Calculated properties

A suspended (101)-oriented film, 0.59 nm in thickness, of tetragonal molybdenum disilicide (#139) (atomic layers: 6, termination: Si on Mo (both faces), unrelaxed first interlayer spacing: 0.99 Å, temperature: 300 K, current direction: [010]) was studied in PBEsol + non-self-consistent spin-orbit coupling on rescaled r2SCAN geometries (remark: not checked against measurements), where its ballistic conductance per width equals 5.13 G₀/nm, its ballistic conductance per cross-sectional area equals 0.672 ×10¹⁵ S/m², its ratio to the bulk's ballistic conductance per area equals 5.74 and its ratio to the bulk's conductivity (at the same constant relaxation time) equals 4.10.
Within PBEsol + non-self-consistent spin-orbit coupling on rescaled r2SCAN geometries, a suspended (110)-oriented film, 0.67 nm in thickness, of cubic tungsten (#229) (3-atomic-layer slab, ordered F adsorption on the top side at a coverage of 7 × 10¹⁴ atoms/cm², conduction along [1-1-1] at 300 K) (remark: not checked against measurements) is found to have a ballistic conductance per width (Fermi level shifted by -0.2 eV) of 9.80 G₀/nm, a ballistic conductance per width (Fermi level shifted by -0.1 eV) of 8.56 G₀/nm, a ballistic conductance per width (Fermi level shifted by +0.1 eV) of 8.36 G₀/nm and a ballistic conductance per width (Fermi level shifted by +0.2 eV) of 8.76 G₀/nm.
A free-standing 1.11 nm thick (110) film of Pt (Fm-3m) (8 atomic layers, 300 K, current along [001]) was studied in RPBE on rescaled PBEsol geometries (remark: not checked against measurements), where its ballistic conductance per width (Fermi level shifted by -0.2 eV) equals 23.2 G₀/nm, its ballistic conductance per width (Fermi level shifted by -0.1 eV) equals 25.0 G₀/nm, its ballistic conductance per width (Fermi level shifted by +0.1 eV) equals 18.9 G₀/nm and its ballistic conductance per width (Fermi level shifted by +0.2 eV) equals 15.3 G₀/nm.
Within RPBE on rescaled r2SCAN geometries, a free-standing 1.78 nm thick (111) film of Ir (Fm-3m) (8 atomic layers, with 7.8 H atoms/nm² adsorbed in an ordered layer on the top face, 300 K, current along [1-21]) (remark: not checked against measurements) is found to have a ballistic conductance per width of 33.1 G₀/nm, a ballistic conductance per cross-sectional area of 1.43 ×10¹⁵ S/m², a ratio to the bulk's ballistic conductance per area of 0.723, a ratio to the bulk's conductivity (at the same constant relaxation time) of 0.569 and a ratio to the clean film's ballistic conductance (along the same crystal direction) of 0.872.
A free-standing 0.99 nm thick (110) film of CuAl2 (I4/mcm) (9 atomic layers, both faces Al-terminated and cut 1.35 Å above the next Al layer, with 4.9 O atoms/nm² adsorbed in an ordered layer on the top face, 300 K, current along [001]) was studied in r2SCAN (remark: not checked against measurements), where its ballistic conductance per width equals 7.25 G₀/nm, its ballistic conductance per cross-sectional area equals 0.568 ×10¹⁵ S/m², its ratio to the bulk's ballistic conductance per area equals 0.509, its ratio to the bulk's conductivity (at the same constant relaxation time) equals 0.314 and its ratio to the clean film's ballistic conductance (along the same crystal direction) equals 0.622.
A suspended (110)-oriented film, 1.2 nm in thickness, of cubic cobalt aluminide (#221) (6 monolayers, 300 K, transport along [001]) was studied in RPBE on rescaled PBEsol geometries (remark: not checked against measurements), where its ballistic conductance per width equals 10.2 G₀/nm, its ballistic conductance per cross-sectional area equals 0.649 ×10¹⁵ S/m², its ratio to the bulk's ballistic conductance per area equals 1.39 and its ratio to the bulk's conductivity (at the same constant relaxation time) equals 1.06.
Within RPBE on rescaled r2SCAN geometries, a suspended (110)-oriented film, 1.82 nm in thickness, of cubic nickel monoaluminide (#221) (9-atomic-layer slab, ordered N adsorption on the top side at a coverage of 8.6 × 10¹⁴ atoms/cm², conduction along [1-10] at 300 K) (remark: not checked against measurements) is found to have a ballistic conductance per width of 13.1 G₀/nm, a ballistic conductance per cross-sectional area of 0.547 ×10¹⁵ S/m², a ratio to the bulk's ballistic conductance per area of 0.549, a ratio to the bulk's conductivity (at the same constant relaxation time) of 0.353 and a ratio to the clean film's ballistic conductance (along the same crystal direction) of 0.614.
A suspended (100)-oriented film, 0.52 nm in thickness, of cubic cobalt (#225) (3 monolayers, 300 K, transport along [011]) was studied in RPBE on rescaled PBEsol geometries (remark: not checked against measurements), where its ballistic conductance per width (Fermi level shifted by -0.2 eV) equals 10.1 G₀/nm, its ballistic conductance per width (Fermi level shifted by -0.1 eV) equals 10.3 G₀/nm, its ballistic conductance per width (Fermi level shifted by +0.1 eV) equals 12.2 G₀/nm and its ballistic conductance per width (Fermi level shifted by +0.2 eV) equals 11.3 G₀/nm.
A free-standing 1.12 nm thick (111) film of RuAl (Pm-3m) (13 atomic layers, both faces Al-terminated, with 6.5 Cl atoms/nm² adsorbed in an ordered layer on the top face, 300 K, current along [1-21]) was studied in r2SCAN (remark: not checked against measurements), where its ballistic conductance per width equals 11.9 G₀/nm, its ballistic conductance per cross-sectional area equals 0.822 ×10¹⁵ S/m², its ratio to the bulk's ballistic conductance per area equals 0.601, its ratio to the bulk's conductivity (at the same constant relaxation time) equals 0.322 and its ratio to the clean film's ballistic conductance (along the same crystal direction) equals 1.13.
A suspended (111)-oriented film, 0.73 nm in thickness, of cubic molybdenum (#229) (8 monolayers, 300 K, transport along [10-1]) was studied in PBEsol + non-self-consistent spin-orbit coupling on rescaled r2SCAN geometries (remark: not checked against measurements), where its ballistic conductance per width (Fermi level shifted by -0.2 eV) equals 6.91 G₀/nm, its ballistic conductance per width (Fermi level shifted by -0.1 eV) equals 6.99 G₀/nm, its ballistic conductance per width (Fermi level shifted by +0.1 eV) equals 4.49 G₀/nm and its ballistic conductance per width (Fermi level shifted by +0.2 eV) equals 4.59 G₀/nm.
Within PBEsol + non-self-consistent spin-orbit coupling on rescaled r2SCAN geometries, a suspended (110)-oriented film, 1.21 nm in thickness, of cubic rhodium (#225) (9 monolayers, 300 K, transport along [1-10]) (remark: not checked against measurements; functionals differ widely on its moments) is found to have a ballistic conductance per width of 25.6 G₀/nm, a ballistic conductance per cross-sectional area of 1.65 ×10¹⁵ S/m², a ratio to the bulk's ballistic conductance per area of 0.723 and a ratio to the bulk's conductivity (at the same constant relaxation time) of 0.518.
A suspended (010)-oriented film, 0.67 nm in thickness, of orthorhombic nickel monosilicide (#62) (4-atomic-layer slab, ordered O adsorption on the top side at a coverage of 3.5 × 10¹⁴ atoms/cm², conduction along [001] at 300 K) was studied in r2SCAN (remark: not checked against measurements), where its ballistic conductance per width equals 2.64 G₀/nm, its ballistic conductance per cross-sectional area equals 0.306 ×10¹⁵ S/m², its ratio to the bulk's ballistic conductance per area equals 0.609, its ratio to the bulk's conductivity (at the same constant relaxation time) equals 0.275 and its ratio to the clean film's ballistic conductance (along the same crystal direction) equals 0.626.
Within r2SCAN, a suspended (110)-oriented film, 1.89 nm in thickness, of cubic rhodium aluminide (#221) (9 monolayers, 300 K, transport along [001]) (remark: not checked against measurements) is found to have a ballistic conductance per width of 12.8 G₀/nm, a ballistic conductance per cross-sectional area of 0.525 ×10¹⁵ S/m², a ratio to the bulk's ballistic conductance per area of 1.12 and a ratio to the bulk's conductivity (at the same constant relaxation time) of 0.915.
Within PBEsol on rescaled r2SCAN geometries, a suspended (100)-oriented film, 2.41 nm in thickness, of cubic cobalt monosilicide (#198) (slab of 44 atomic layers ending in Co/Si on each side, both truncated 0.87 Å above the next Co/Si plane, 300 K, current flow along the in-plane <100> axis of higher conductance) (remark: not checked against measurements; functionals differ widely on its moments) is found to have a ballistic conductance per width (Fermi level shifted by -0.2 eV) of 8.00 G₀/nm, a ballistic conductance per width (Fermi level shifted by -0.1 eV) of 5.44 G₀/nm, a ballistic conductance per width (Fermi level shifted by +0.1 eV) of 5.75 G₀/nm and a ballistic conductance per width (Fermi level shifted by +0.2 eV) of 6.02 G₀/nm.
Within PBEsol on rescaled r2SCAN geometries, a suspended (001)-oriented film, 1.7 nm in thickness, of orthorhombic titanium disilicide (#70) (a shortest and c longest, 8 atomic planes, 5.1 ordered O adatoms per nm² on the top side, I ∥ [100] at 300 K) (remark: not checked against measurements) is found to have a ballistic conductance per width (Fermi level shifted by -0.2 eV) of 12.2 G₀/nm, a ballistic conductance per width (Fermi level shifted by -0.1 eV) of 11.8 G₀/nm, a ballistic conductance per width (Fermi level shifted by +0.1 eV) of 10.4 G₀/nm and a ballistic conductance per width (Fermi level shifted by +0.2 eV) of 10.9 G₀/nm.
Within RPBE on rescaled r2SCAN geometries, a free-standing 0.41 nm thick (100) film of Ag (Fm-3m) (2 atomic layers, 300 K, current along [001]) (remark: not checked against measurements) is found to have a ballistic conductance per width of 5.20 G₀/nm, a ballistic conductance per cross-sectional area of 0.957 ×10¹⁵ S/m², a ratio to the bulk's ballistic conductance per area of 1.16 and a ratio to the bulk's conductivity (at the same constant relaxation time) of 1.08.
Within r2SCAN, a suspended (010)-oriented film, 0.18 nm in thickness, of orthorhombic platinum silicide (#62) (1 ML, T = 300 K, I ∥ [001]) (remark: not checked against measurements; as cut, the layer is separate chains rather than a bonded sheet; partly reconstructed from the ideal cut; very sensitive to the Fermi level) is found to have a ballistic conductance per width (Fermi level shifted by -0.2 eV) of 1.52 G₀/nm, a ballistic conductance per width (Fermi level shifted by -0.1 eV) of 0.989 G₀/nm, a ballistic conductance per width (Fermi level shifted by +0.1 eV) of 0.402 G₀/nm and a ballistic conductance per width (Fermi level shifted by +0.2 eV) of 0.590 G₀/nm.
A free-standing 1.02 nm thick (100) film of Al3Sc (Pm-3m) (5 atomic layers, both faces Al-terminated, 300 K, current along [010]) was studied in RPBE on rescaled r2SCAN geometries (remark: not checked against measurements), where its ballistic conductance per width equals 7.19 G₀/nm, its ballistic conductance per cross-sectional area equals 0.539 ×10¹⁵ S/m², its ratio to the bulk's ballistic conductance per area equals 0.938 and its ratio to the bulk's conductivity (at the same constant relaxation time) equals 0.871.
Within RPBE on rescaled r2SCAN geometries, a suspended (0001)-oriented film, 0.8 nm in thickness, of hexagonal molybdenum phosphide (#187) (conduction along [11-20] at 300 K, 5 layers of atoms, each face ending in phosphorus) (remark: not checked against measurements) is found to have a ballistic conductance per width (Fermi level shifted by -0.2 eV) of 11.1 G₀/nm, a ballistic conductance per width (Fermi level shifted by -0.1 eV) of 10.9 G₀/nm, a ballistic conductance per width (Fermi level shifted by +0.1 eV) of 5.38 G₀/nm and a ballistic conductance per width (Fermi level shifted by +0.2 eV) of 3.68 G₀/nm.
A suspended (111)-oriented film, 0.21 nm in thickness, of cubic copper (#225) (1 ML, T = 300 K, I ∥ [10-1]) was studied in RPBE on rescaled r2SCAN geometries (remark: not checked against measurements), where its ballistic conductance per width equals 3.47 G₀/nm, its ballistic conductance per cross-sectional area equals 1.27 ×10¹⁵ S/m², its ratio to the bulk's ballistic conductance per area equals 1.13 and its ratio to the bulk's conductivity (at the same constant relaxation time) equals 1.28.
A suspended (110)-oriented film, 2.33 nm in thickness, of cubic IrAl intermetallic (#221) (11 monolayers, 300 K, transport along [1-10]) was studied in PBEsol on rescaled r2SCAN geometries (remark: not checked against measurements), where its ballistic conductance per width equals 8.18 G₀/nm, its ballistic conductance per cross-sectional area equals 0.272 ×10¹⁵ S/m², its ratio to the bulk's ballistic conductance per area equals 0.849 and its ratio to the bulk's conductivity (at the same constant relaxation time) equals 0.672.
Within r2SCAN, a suspended (110)-oriented film, 1.13 nm in thickness, of cubic cobalt disilicide (#225) (6-atomic-layer slab, ordered F adsorption on the top side at a coverage of 5 × 10¹⁴ atoms/cm², conduction along [1-10] at 300 K) (remark: not checked against measurements) is found to have a ballistic conductance per width (Fermi level shifted by -0.2 eV) of 8.30 G₀/nm, a ballistic conductance per width (Fermi level shifted by -0.1 eV) of 8.01 G₀/nm, a ballistic conductance per width (Fermi level shifted by +0.1 eV) of 8.93 G₀/nm and a ballistic conductance per width (Fermi level shifted by +0.2 eV) of 8.53 G₀/nm.
Within r2SCAN, a free-standing 1.3 nm thick (0001) film of TaN (P-6m2) (9 atomic layers, both faces Ta-terminated, 300 K, current along [1-100]) (remark: not checked against measurements; magnetic here, unlike the bulk, perhaps spuriously; functionals differ widely on its moments; another spin state competes) is found to have a ballistic conductance per width of 6.25 G₀/nm, a ballistic conductance per cross-sectional area of 0.373 ×10¹⁵ S/m², a ratio to the bulk's ballistic conductance per area of 10.4, a ratio to the bulk's conductivity (at the same constant relaxation time) of 10.4 and a share of the ballistic conductance in the majority spin channel of 19 %.
Within PBEsol on rescaled r2SCAN geometries, a suspended (111)-oriented film, 1.15 nm in thickness, of cubic aluminum (#225) (5-atomic-layer slab, ordered H adsorption on the top side at a coverage of 7.3 × 10¹⁴ atoms/cm², conduction along [1-21] at 300 K) (remark: not checked against measurements) is found to have a ballistic conductance per width of 15.7 G₀/nm, a ballistic conductance per cross-sectional area of 1.05 ×10¹⁵ S/m², a ratio to the bulk's ballistic conductance per area of 0.700, a ratio to the bulk's conductivity (at the same constant relaxation time) of 0.453 and a ratio to the clean film's ballistic conductance (along the same crystal direction) of 0.742.